Simulation summary

Mg2TiMnO6 (P4/mmm) by SevenNet-l3i5 (machine-learned potential) (remark: not the ground state; without LO-TO splitting) -> maximum zone-center phonon frequency (no LO-TO splitting) 780 cm-1
InGaN2 (P-4m2), +1% biaxial strain in the (001) plane by r2SCAN+D4 (remark: without LO-TO splitting) -> maximum zone-center phonon frequency (no LO-TO splitting) 625 cm-1
PrMn2Ge2C (P4/mmm) by MACE-MPA-0 (machine-learned potential) (remark: without LO-TO splitting) -> maximum zone-center phonon frequency (no LO-TO splitting) 453 cm-1
Au3Zn (R-3m) by PET-OMat-S (machine-learned potential) (remark: without LO-TO splitting) -> maximum zone-center phonon frequency (no LO-TO splitting) 193 cm-1
PbSi3C4 (P3m1) by PBEsol (remark: without LO-TO splitting) -> maximum zone-center phonon frequency (no LO-TO splitting) 892 cm-1
Cd2STe (P-4m2) by PBEsol (remark: without LO-TO splitting) -> maximum zone-center phonon frequency (no LO-TO splitting) 237 cm-1
TiS2 (P-3m1) by PBE+D3(BJ) (remark: without LO-TO splitting) -> maximum zone-center phonon frequency (no LO-TO splitting) 383 cm-1
InCuGa2O4 (P-6m2) by PBEsol (remark: without LO-TO splitting) -> maximum zone-center phonon frequency (no LO-TO splitting) 714 cm-1
Sr2BiVO6 (P4/mmm) by MACE-MPA-0 (machine-learned potential) (remark: not the ground state; without LO-TO splitting) -> maximum zone-center phonon frequency (no LO-TO splitting) 664 cm-1
WS2, two-dimensional (2D) nanosheet, isotropic in-plane strain of +0.75% by GFN1-xTB (tight binding) (remark: without LO-TO splitting) -> maximum zone-center phonon frequency (no LO-TO splitting) 445 cm-1
Ti3Al (P63/mmc), -2.25% biaxial strain in the (0001) plane by PBEsol (remark: without LO-TO splitting) -> maximum zone-center phonon frequency (no LO-TO splitting) 350 cm-1
CuMgO2 (P-6m2) by MACE-MPA-0 (machine-learned potential) (remark: without LO-TO splitting) -> maximum zone-center phonon frequency (no LO-TO splitting) 496 cm-1
Si2CGe (I-42d), -0.75% equibiaxial strain in (100) by PET-OMat-S (machine-learned potential) (remark: without LO-TO splitting) -> maximum zone-center phonon frequency (no LO-TO splitting) 695 cm-1
Ba2SrTi3O9 (Pmm2) by PBE (remark: without LO-TO splitting) -> maximum zone-center phonon frequency (no LO-TO splitting) 711 cm-1
SrMgFeH6 (F-43m) by PBEsol (remark: doubtful; without LO-TO splitting) -> maximum zone-center phonon frequency (no LO-TO splitting) 1758 cm-1
NaPb (P4/mmm) by SevenNet-l3i5 (machine-learned potential) (remark: without LO-TO splitting) -> maximum zone-center phonon frequency (no LO-TO splitting) 143 cm-1